## Ag2InSnSb2 (R3m), -1.5% uniaxial strain parallel to [0001]
HSEsol results
DOS within ~0.2 eV of E_F: 0.280 states/eV per atom
strain energy E_s: 0.610 meV per atom
σ_uniaxial (tensile > 0): -0.519 GPa